Calculated properties

1. TaNbS2Te2 in #187, neutral tellurium-on-niobium antisite defect, 24-atom cell, from the pure elements: PBE (remark: doubtful: it includes the strain energy of another functional's geometry) E_form 5.3 eV
2. MgZnO2 in #166, neutral zinc monovacancy, 52-atom cell, from the pure elements: PBEsol E_form 5.0 eV
3. InGaAl2O6 in R3, neutral In-on-Ga antisite, 40-atom cell, from the pure elements: PBE (remark: doubtful: it includes the strain energy of another functional's geometry) E_form 1.2 eV
4. Ge2PbC3 in P3m1, neutral O interstitial, 24-atom cell, from the pure elements: r2SCAN E_form -1.4 eV
5. NbVN2 in Pmm2, neutral V-on-Nb antisite, 32-atom cell, from the pure elements: PBEsol E_form -0.1 eV
6. zinc-blende ZrC in #216, neutral oxygen interstitial defect, 32-atom cell, C-rich: SCAN (remark: doubtful: it includes the strain energy of another functional's geometry) E_form -2.1 eV
7. GeC2Si5 in Amm2, neutral H interstitial, 32-atom cell, from the pure elements: optB86b-vdW (remark: doubtful: it includes the strain energy of another functional's geometry) E_form 1.1 eV
8. W2Se3Te in #156, neutral selenium monovacancy (site 1 of 3), 24-atom cell, from the pure elements: rev-vdW-DF2 E_form 3.4 eV
9. InBP2 in #160, neutral phosphorus-on-indium antisite defect, 28-atom cell, from the pure elements: PBEsol E_form -0.6 eV
10. Ti2CoNiSi8 in #65, neutral interstitial silicon, 24-atom cell, from the pure elements: LDA (remark: doubtful: it includes the strain energy of another functional's geometry) E_form -0.4 eV
11. MgAg2Al in #225, neutral silver-on-magnesium antisite defect, 32-atom cell, from the pure elements: MACE-MPA-0 (machine-learned potential) E_form 0.6 eV
12. Cu4NH in P-42m, neutral N vacancy, under +1.2% of biaxial strain in the (001) plane, 24-atom cell, from the pure elements: SevenNet-l3i5 (machine-learned potential) E_form -2.0 eV
13. CaGa2Sb2 in R-3m, neutral Ga vacancy, 35-atom cell, from the pure elements: SevenNet-0 (machine-learned potential) E_form 0.9 eV
14. SnGe in #166, neutral tin-on-germanium antisite defect, 28-atom cell, Sn-rich: revPBE (remark: doubtful: it includes the strain energy of another functional's geometry) E_form 0.3 eV
15. Si6Ge5Sn in P3m1, neutral Si vacancy (site 4 of 6), 36-atom cell, from the pure elements: MACE-MPA-0 (machine-learned potential) E_form 2.4 eV
16. LiTi3Se6 in #164, neutral titanium monovacancy (site 1 of 2), 30-atom cell, from the pure elements: PET-OMAD-S (machine-learned potential) (remark: doubtful: it includes the strain energy of another functional's geometry) E_form 4.6 eV
17. HfZrCN in #160, neutral hafnium-on-zirconium antisite defect, 28-atom cell, from the pure elements: revPBE (remark: doubtful: it includes the strain energy of another functional's geometry) E_form 0.0 eV
18. Bi2InSbTe6, neutral tellurium monovacancy (next to 4 Bi, 1 In and 1 Sb) in a sheet, 20-atom cell, from the pure elements: PET-OMat-S+D3(BJ) (machine-learned potential) E_form 1.8 eV
19. HfZr3O8 in #25, neutral lithium interstitial defect, 24-atom cell, from the pure elements: PBE (remark: doubtful: it includes the strain energy of another functional's geometry) E_form 2.1 eV
20. Sn2GeSi5 in #38, neutral tin monovacancy (next to 4 Si), 32-atom cell, from the pure elements: rSCAN (remark: doubtful: it includes the strain energy of another functional's geometry) E_form 2.7 eV
21. Si2CGe in #8, neutral silicon monovacancy (site 6 of 6), 24-atom cell, from the pure elements: PBEsol E_form 1.5 eV
22. ZrTa2Nb3N6 in #8, neutral nitrogen monovacancy (next to 5 Nb and 1 Zr), 36-atom cell, from the pure elements: r2SCAN E_form 3.0 eV
23. TaW5Mo2 in #6, neutral tungsten monovacancy (next to 2 Mo, 2 Ta and 4 W), 32-atom cell, from the pure elements: r2SCAN+D3(BJ)-ATM (remark: doubtful: it includes the strain energy of another functional's geometry) E_form 4.3 eV
24. Nb2AsP in #44, neutral arsenic monovacancy, 36-atom cell, from the pure elements: PET-OMat-S (machine-learned potential) E_form 3.6 eV